First-principles data

hafnium titanium carbide (HfTiC₂) in No. 59
functional: PBE
mean atomic volume: 11.5 Å³ per atom

B6N5As in P-6m2
functional: HSE06@PBE
calculated E_g^dir: 0.586 eV

tantalum tungsten molybdenum carbide (Ta₂WMoC₄) in No. 38, +3% biaxial strain parallel to (010)
functional: r2SCAN
remark: doubtful
strain energy per atom: 42.78 meV per atom

Cu1 Fe1 Se1 Te1 in No. 25
functional: LDA
remark: doubtful
density of states N(E) averaged over approximately E_F ± 0.4 eV: 0.424 states/eV per atom

iridium cobalt silicide (IrCoSi₄) in No. 166, P = 1.5 GPa
functional: SCAN
density of states N(E) averaged over approximately E_F ± 0.2 eV: 0.307 states/eV per atom

Li1 O8 S2 Y1 in No. 38, P = 10 GPa
functional: LDA
longest center-to-vertex distance in the O coordination polyhedron: 1.487 Å
dilatation ΔV/V: -9.097 %

Na5LiSe6 in P-62m, at 1.5 GPa
functional: PET-MAD-S 1.6 (machine-learned potential)
mean atomic volume: 23.7 Å³ per atom

intermetallic NbMo in No. 65, P = 4 GPa
functional: LDA
calculated bandgap: 0.00 eV